Calculations on the reaction [C4H9S]* + HfCp(OMe)3 → OMe* + [C4H9S]Hf(C5H5)(OMe)2 (HfCp(OMe)3 = (cyclopentadienyl)trimethoxohafnium) at a full inhibitor layer of butanethiol (bound by BuSH + OH* → C4H9S* + H2O; 3.3 per nm²), less one molecule per cell, on amorphous HfO2 with 6.7 OH per nm² (1.19 nm² cell, gas at 10 Pa) with transition-state theory on optB88-vdW//r²SCAN+rVV10 (remark: not checked against measurements; no saddle was found; one patch of a glass that a learned potential made; the products lie above the transition state; with estimated vibrations) yield a log10 of the net rate per site in s⁻¹ at 150 °C, ignoring competing reactions of -13.2, a log10 of the net rate per site in s⁻¹ at 250 °C, ignoring competing reactions of -8.7 and a log10 of the net rate per site in s⁻¹ at 350 °C, ignoring competing reactions of -6.7.

Calculations on the reaction Ru(tmm)(CO)3 → Ru(tmm)(CO)2* + CO* (Ru(tmm)(CO)3 = tricarbonyl(trimethylenemethane)ruthenium) at a full inhibitor layer of 1,3-dimethylimidazol-2-ylidene (bound by IMe → C5H7N2* + ½ H2; 3.4 per nm²) on pristine Cu(111) (1.48 nm² periodic slab, gas held at 10 Pa) with transition-state theory on rev-vdW-DF2//r²SCAN+rVV10 (remark: not checked against measurements; an unconfirmed saddle; with estimated vibrations) yield a log10 of the net rate per site in s⁻¹ at 150 °C, ignoring competing reactions of -17.7 and a log10 of the net rate per site in s⁻¹ at 250 °C, ignoring competing reactions of -14.6.

Calculations on the reaction OH* + PhPO3H2 → C6H6O3P* + H2O (PhPO3H2 = phenylphosphonic acid) on methylated a-SiO2 representing SiOCH, with surface densities of 2.8 nm⁻² for Si-CH3 and 1.4 nm⁻² for OH (1.45 nm² periodic slab, gas held at 10 Pa) with transition-state theory on optB88-vdW//r²SCAN+rVV10 (remark: r2SCAN+rVV10 missed its lab check on sticking probabilities; a higher saddle may lie on the way; one patch of a glass that a learned potential made; the slab may have a lower form) yield a log10 of the net rate per site in s⁻¹ at 150 °C, ignoring competing reactions of -0.9, a log10 of the net rate per site in s⁻¹ at 250 °C, ignoring competing reactions of 1.2, a log10 of the net rate per site in s⁻¹ at 350 °C, ignoring competing reactions of 0.7 and a log10 of the net rate per site in s⁻¹ at 450 °C, ignoring competing reactions of 0.3.

Calculations on the reaction Ru(EtCp)(NC4H4) → C11H12NRu* + H* (by C-H scission, on the surface's metal atoms; Ru(EtCp)(NC4H4) = (ethylcyclopentadienyl)(pyrrolyl)ruthenium) at a full inhibitor layer of acetylacetone (enol) (bound by Hacac → C5H7O2* + ½ H2; 3.4 per nm²) on clean (100) surface of TiN (1.78 nm² periodic slab, gas held at 10 Pa) with transition-state theory on rev-vdW-DF2//r²SCAN+rVV10 (remark: not checked against measurements; from a constrained structure, not a true saddle; its electronic state is in doubt; the final products' energy is unknown; with estimated vibrations) yield a log10 of the net rate per site in s⁻¹ at 150 °C, ignoring competing reactions of -53.9, a log10 of the net rate per site in s⁻¹ at 250 °C, ignoring competing reactions of -43.8 and a log10 of the net rate per site in s⁻¹ at 350 °C, ignoring competing reactions of -36.9.

Calculations on the reaction Si(OH)(OtBu)3 → C12H27O4Si* + H* (by O-H scission; Si(OH)(OtBu)3 = tris(tert-butoxy)(hydroxy)silane) at a full inhibitor layer of aniline (bound by aniline → C6H6N* + ½ H2; 1.9 per nm²), less one molecule per cell, on pristine Ru(0001) (1.57 nm² periodic slab, gas held at 10 Pa) with transition-state theory on r²SCAN+rVV10 (remark: not checked against measurements; an unconfirmed saddle; assumes that the H is carried off; other bonds change too; with estimated vibrations) yield a log10 of the net rate per site in s⁻¹ at 150 °C, ignoring competing reactions of 4.2, a log10 of the net rate per site in s⁻¹ at 250 °C, ignoring competing reactions of 4.2 and a log10 of the net rate per site in s⁻¹ at 350 °C, ignoring competing reactions of 4.1.

Calculations on the reaction Hf(NMe2)4 → C8H23HfN4* + H* (by C-H scission; Hf(NMe2)4 = tetrakis(dimethylamido)hafnium) at a full inhibitor layer of benzenethiol (bound by PhSH → C6H5S* + ½ H2; 2.0 per nm²), less one molecule per cell, on pristine W(110) (1.48 nm² periodic slab, gas held at 10 Pa) with transition-state theory on rev-vdW-DF2//r²SCAN+rVV10 (remark: not checked against measurements; assumes that the H is carried off; with estimated vibrations) yield a log10 of the net rate per site in s⁻¹ at 150 °C, ignoring competing reactions of 4.1, a log10 of the net rate per site in s⁻¹ at 250 °C, ignoring competing reactions of 4.1 and a log10 of the net rate per site in s⁻¹ at 350 °C, ignoring competing reactions of 4.0.

Calculations on the reaction [C2H4S2]H* + Ru(EtCp)2 → [C2H4S2]Ru(EtCp)* + EtCpH (Ru(EtCp)2 = bis(ethylcyclopentadienyl)ruthenium) at a full inhibitor layer of 1,2-ethanedithiol (bound by ethanedithiol + NH2* → C2H5S2* + NH3; 3.4 per nm²), less one molecule per cell, on amorphous Si3N4 with 4.3 NH2 and 4.3 NH per nm² (1.16 nm² cell, gas at 10 Pa) with transition-state theory on r²SCAN+rVV10 (remark: not checked against measurements; a lower path may exist; its edge-sharing tetrahedra may be unusually reactive; one patch of a glass that a learned potential made; the product can fall back, so it assumes a further step that takes 1 s; the reference layer relaxed to a lower form; the slab has a lower form; with estimated vibrations) yield a log10 of the net rate per site in s⁻¹ at 150 °C, ignoring competing reactions of -11.9, a log10 of the net rate per site in s⁻¹ at 250 °C, ignoring competing reactions of -12.3 and a log10 of the net rate per site in s⁻¹ at 350 °C, ignoring competing reactions of -10.4.

With transition-state theory on r²SCAN+rVV10, we obtain for the reaction MoO2Cl2 → MoOCl2* + O* at a full inhibitor layer of CF3C2H4SH (bound by CF3C2H4SH → C3H4SF3* + ½ H2; 5.9 per nm²) on bare Mo(110) (1.54 nm² cell, gas at 10 Pa) (remark: not checked against measurements; from a constrained structure, not a true saddle; the final products' energy is unknown; the top may be a constrained point on the way into the layer; with estimated vibrations) a log10 of the net rate per site in s⁻¹ at 250 °C, ignoring competing reactions of -35.9, a log10 of the net rate per site in s⁻¹ at 400 °C, ignoring competing reactions of -28.1 and a log10 of the net rate per site in s⁻¹ at 550 °C, ignoring competing reactions of -23.1.

With transition-state theory on HSE06-D3(BJ)//r²SCAN+rVV10, we obtain for the reaction O-H* + WCl5 → O-WCl4* + HCl at a full inhibitor layer of acetylacetone (enol) (bound by Hacac + OH* → C5H7O2* + H2O; 3.6 per nm²), less one molecule per cell, on amorphous Al2O3 with 7.2 OH/nm² (1.11 nm² periodic slab, gas held at 10 Pa) (remark: not checked against measurements; a product has no bond to the surface, and might desorb; a surface atom is drawn up, over an unknown barrier; from a constrained structure, not a true saddle; one patch of a glass that a learned potential made; the slab has a lower form; the top may be a constrained point on the way into the layer; with estimated vibrations) a log10 of the net rate per site in s⁻¹ at 250 °C, ignoring competing reactions of 4.1, a log10 of the net rate per site in s⁻¹ at 400 °C, ignoring competing reactions of 3.8 and a log10 of the net rate per site in s⁻¹ at 550 °C, ignoring competing reactions of 3.3.

With transition-state theory on r²SCAN+rVV10, we obtain for the reaction O-H* + MoO2Cl2 → O-MoO2Cl* + HCl at a full inhibitor layer of 3-hexyne (bound by hexyne + H* → C6H11*; 2.8 per nm²) on OH-covered wurtzite CoO(0001) (5.7 bridging OH/nm²) as a model for the native oxide on Co (1.40 nm² periodic slab, gas held at 10 Pa) (remark: not checked against measurements; a higher saddle may lie on the way; an unconfirmed saddle; the separated products may be too high; with estimated vibrations) a log10 of the net rate per site in s⁻¹ at 250 °C, ignoring competing reactions of -7.8, a log10 of the net rate per site in s⁻¹ at 400 °C, ignoring competing reactions of -6.2 and a log10 of the net rate per site in s⁻¹ at 550 °C, ignoring competing reactions of -5.1.

Calculations on the reaction HfCl4 → HfCl3* + Cl* at a full inhibitor layer of aniline (bound by aniline → C6H6N* + H*; 1.7 per nm²) on bare RuO2(110) (1.18 nm² cell, gas at 10 Pa) with transition-state theory on rev-vdW-DF2//r²SCAN+rVV10 (remark: not checked against measurements; an unconfirmed saddle; its electronic state is in doubt; r2SCAN+rVV10's magnetism here may be an artefact; the inhibitors move aside, over an unknown barrier; the product can fall back, so it assumes a further step that takes 1 s; with estimated vibrations) yield a log10 of the net rate per site in s⁻¹ at 150 °C, ignoring competing reactions of 2.7, a log10 of the net rate per site in s⁻¹ at 250 °C, ignoring competing reactions of 2.2 and a log10 of the net rate per site in s⁻¹ at 350 °C, ignoring competing reactions of 1.9.